Al1 As2 Ga1 [#156], biaxially strained by +0.5% in the (0001) plane by PET-MAD-S 1.6 (machine-learned potential) -> strain energy 0.562 meV/atom, average in-plane stress (tensile positive) 0.780 GPa
KIrO2 [P63/mmc] by HLE16 -> relative permittivity ε$_r$ (electronic contribution, averaged over directions) 5.905, n$_∞$ (orientational average) 2.430
Co1 Cu1 [#221] by WC -> DOS within ~0.2 eV of E$_F$ 0.905 states/eV per atom, average v$_F$ 3.222 10⁵ m/s, spin polarization near the Fermi level -66.10 %, maximum local spin moment 1.463 μB
ZrV4W [F-43m] by DFT (r2SCAN) -> a 7.141 Å, ρ 8.735 g/cm³, mean nearest-neighbor separation 2.666 Å
ScHfP2 [I41/amd] by PET-OMAD-S (machine-learned potential) -> formation energy -1.5 eV atom⁻¹
As1 B4 P2 Sb1 [#156] by DFT (r2SCAN) -> lowest zone-centre optic mode frequency (negative when imaginary) 101.1 cm^-1
Nb1 Ta1 Ti1 [#107] by DFT (r2SCAN) -> mean atomic volume 18 A^3/atom
Pb1 V5 [#65] by r2SCAN+rVV10 -> formation energy 0.1 eV atom⁻¹
F8 Mg1 O2 Ta1 V1 [#8] by DD-RSH-CAM -> theoretical bandgap 7.9 eV
Mn1 Ni1 O6 Pd1 [#149] by DFT-PBEsol -> hole effective mass (harmonic mean over directions) 3.100 m0, maximum local spin moment 2.843 μB
HfZr3Ti2N6 [P-3m1] by DFT-PBEsol -> mean atomic volume 11 A^3/atom
Bi3 I1 O4 [#123] by BEEF-vdW -> bulk modulus 58 GPa
As1 N2 Sb1 Zr4 [#187] by hybrid DFT (HSE06) -> DOS within ~0.2 eV of E$_F$ 0.299 states/eV per atom
Ba1 Ge1 P1 Rh2 [#42] by DFT-PBEsol -> theoretical bandgap 0.0 eV
Al3 Ga1 O6 [#7] by DFT (r2SCAN) -> static dielectric constant 13
Si1 Sn9 [#160], biaxially strained by +1% in the (0001) plane by DFT (r2SCAN) (remark: without LO-TO splitting) -> highest phonon wavenumber at q = 0 (without LO–TO splitting) 322 cm^-1
N6 Ta2 Ti1 V3 [#156] by optB88-vdW -> DOS within ~0.4 eV of E$_F$ 0.360 states/eV per atom
Cd1 S2 Sn1 [#12], biaxially strained by +2.4% in the (001) plane by DFT (r2SCAN) -> a 13.49 Å, unit-cell edge length b 4.088 Å, c-axis lattice parameter 6.779 Å, ρ 5.319 g/cm³, mean nearest-neighbor separation 2.751 Å, shortest Sn–X distance (X in the first shell) 2.782 Å
Co1 Pt3 [#12], biaxially strained by +1.2% in the (001) plane by hybrid DFT (HSE06) -> theoretical bandgap 0.0 eV
Mg3BN3 [P4/mmm], started as P4/mmm by AFQMC -> cohesive energy (E$_{coh}$) 4.567 eV atom⁻¹
Ca6Te2Se3 [C2/m] by DFT-PBEsol -> elastic-constant Debye temperature T$_D$ 277.4 K
InGa2P2Sb [Imm2] by MS2 -> effective mass of electrons 0.07 m0
ZnCdSb4 [Pc] by GAM -> hole effective mass (harmonic mean over directions) 0.377 m0, highest zone-center phonon frequency of the computed cell 166.4 cm^-1, enthalpy of mixing ΔH$_{mix}$ from the Pna21 end members ZnSb$_2$ and CdSb$_2$ 6.442 meV/atom
Cu2Co2PtNi [P4/mmm], +1% biaxial strain in the (001) plane by OFR2 -> mean atomic volume 12 A^3/atom